DFT results

HSE06@PBE predicts that a (11-20)-oriented MgBeO$_2$ surface (P3m1, trigonal) (7.5 Å thick) has an electron affinity of 1.6 eV. PBE gives a (11-20)-oriented Y$_2$ClF surface (R3m, rhombohedral) (7.4 Å thick) an electron affinity of 2.9 eV. r2SCAN predicts that a (110)-oriented surface of galena (lead monosulfide) (Fm-3m, cubic) (4.2 Å thick) has an electron affinity of 3.0 eV. Experimentally, PbS (Fm-3m) has an electron affinity of 4.6 eV (300 K). LDA gives a sheet of InGaSe2 (P3m1) (3 layers) (remark: doubtful) an electron affinity of 5.0 eV.